Compound; Symmetry; System; Theory; Remark; Result
C₁₂H₁₆Cl₂AuN₄O₂; P1̄, triclinic; +1.6% isotropic strain within the (001) plane; r²SCAN+D3(BJ); -; volume 10 Å³ per atom
Mo2WSnS8; Amm2; -; HSE06+D3(BJ); -; density of states within about 0.4 eV of the Fermi level 0.262 states/eV per atom
CdAu₅P; P4/mmm, tetragonal; -; DFT-PBEsol; -; "density 15.17 g/cm³; mean distance to the nearest neighbour 2.669 Å; lattice constant a 4.201 Å; lattice constant c 6.996 Å; mean distance from the Cd site to its 12 nearest neighbours 2.931 Å"
CuV₃O₈; C2/m, monoclinic; -0.5% isotropic strain within the (010) plane; DFT-PBEsol; doubtful; "energy relative to the unstrained cell 0.159 meV/atom; mean in-plane stress, positive in tension -0.379 GPa"
LiAlSnPbO₆; R3, rhombohedral; -; MACE-MPA-0 (machine-learned potential); without LO-TO splitting; top optical phonon 618 cm⁻¹
HgZn₄SeTe₄; Cm, monoclinic; external pressure of 4.5 GPa; B1WC; -; computed band gap 1.5 eV
PtPdNiSi3; Pm; -; SevenNet-0 (machine-learned potential); -; volume 14 Å³ per atom
Mg₄Rh₂PtAu; R3̄m, rhombohedral; -; MS2; -; density of states within about 0.2 eV of the Fermi level 0.149 states/eV per atom
Cs₂KGaF₆; Fm3̄m, cubic; +3% uniaxial deformation along [001], cell otherwise fixed; DFT-PBEsol; -; computed band gap 6.1 eV
Pt7Pb; Fm-3m; -; PET-OMAD-S (machine-learned potential); -; "longitudinal speed of sound in a polycrystal 3.636 km/s; transverse speed of sound in a polycrystal 1.460 km/s; elastic Debye temperature 195.9 K"
Ca₃ScNSb₂; Immm, orthorhombic; -0.5% uniaxial strain parallel to [010]; DFT-PBEsol; -; "density of states within about 0.2 eV of the Fermi level 0.034 states/eV per atom; energy relative to the unstrained cell 0.262 meV/atom; uniaxial stress, positive in tension -0.645 GPa"
Pt4AgPdPb2; I4/mmm; -; DFT-r2SCAN; -; density of states within about 0.2 eV of the Fermi level 0.438 states/eV per atom